First-principles data

crystal	symmetry	system	theory	work function Φ [eV]
PdCu2Sn2	P-6m2, no. 187	(11-20)-oriented surface, 8.8 Å film	r2SCAN+SOC	4.64